{"formula": "Zr3TiN4", "sg": "P4/mmm", "case": "under +0.75% of biaxial strain in the (001) plane", "xc": "PBE", "density of states N(E) averaged over approximately EF ± 0.4 eV [states/eV per atom]": 0.394}